- orthorhombic NiPt2Cs2Se4 (Fmmm), (110) slab, film thickness 11.3 Å: PBEsol surface energy 0.80 J/m²
- cubic Mn2TaGe (Fm-3m), (110) slab, film thickness 10.4 Å: PBEsol surface energy 2.34 J/m²
- V4AgTe8 (F-43m), (001) surface, 16.3 Å film: PBEsol surface energy 0.38 J/m²
- trigonal Co5Fe3 (P3m1), (11-20) slab, film thickness 4.9 Å: MEAM (force field) surface energy 2.21 J/m²
- Heusler AlNi2Ta, (110) slab, film thickness 6.3 Å: LDA (remark: doubtful: it includes the strain energy of another functional's geometry) surface energy 2.41 J/m²
- orthorhombic In4Pd2YLa (Amm2), (010) slab, film thickness 9.1 Å: PBEsol surface energy 1.15 J/m²
- monoclinic Au3LaGe (Cm), (010) slab, film thickness 9.7 Å: PBEsol surface energy 1.07 J/m²
- tetragonal Cu2NiMn (I-4m2), (100) slab, film thickness 3.6 Å: PBEsol surface energy 2.10 J/m²
- orthorhombic SnGe2Se2Te (Cmc2_1), (100) slab, film thickness 8.7 Å: vdW-DF2 (remark: doubtful: it includes the strain energy of another functional's geometry) surface energy 0.22 J/m²
- tetragonal Nb2TiB2 (P4/mbm), (100) slab, film thickness 12.2 Å: MACE-MPA-0 (machine-learned potential) surface energy 2.75 J/m²
- tetragonal Al2BP2As (I-4m2), (100) slab, film thickness 9.1 Å: PBEsol surface energy 0.83 J/m²
- tetragonal Pt4Rh4V (I4/mmm), (110) slab, film thickness 17.3 Å: PBEsol surface energy 2.28 J/m²
- tetragonal Mo5W4 (I4/mmm), (110) slab, film thickness 13.3 Å: r²SCAN+SOC surface energy 3.19 J/m²
- orthorhombic KP (P2_12_12_1), (100) slab, film thickness 6.0 Å: MS-PBEl (remark: doubtful: it includes the strain energy of another functional's geometry) surface energy 0.21 J/m²
- monoclinic PdCoY4 (C2/c), (001) slab, film thickness 10.2 Å: PBEsol surface energy 1.15 J/m²
- hexagonal CoScGe (P-62m), (10-10) slab, film thickness 11.0 Å: HSE06 (remark: doubtful: it includes the strain energy of another functional's geometry) surface energy 2.22 J/m²
- ScSeS (C2/m), (001) surface, 15.1 Å film: HSE06 surface energy 0.32 J/m²
- ScPtNiSn (F-43m), (110) surface, 9.0 Å film: r²SCAN+rVV10 surface energy 1.41 J/m²
- orthorhombic VCs3O2S2 (Imm2), (100) slab, film thickness 16.3 Å: r2SCAN (remark: doubtful: the cells may differ in a second way, such as a distortion that only some of them made, so their differences needn't come from the stated change) surface energy 0.03 J/m²
- tetragonal RuMnBaP2 (I-4m2), (100) slab, film thickness 7.8 Å: r2SCAN (remark: doubtful: it includes the strain energy of another functional's geometry) surface energy 1.26 J/m²
- hexagonal Sn3NiRh2La3 (P-62m), (10-10) slab, film thickness 6.5 Å: PBEsol surface energy 1.20 J/m²
- monoclinic TiMn2S4 (C2/m), (010) slab, film thickness 6.6 Å: PBEsol surface energy 0.84 J/m²
- orthorhombic CuIr2Sr2Si3 (Amm2), (010) slab, film thickness 6.3 Å: r2SCAN surface energy 1.37 J/m²
- ScAu2AgGa2 (P-3m1), (11-20) surface, 8.9 Å film: HSE06 (remark: doubtful: it includes the strain energy of another functional's geometry) surface energy 1.10 J/m²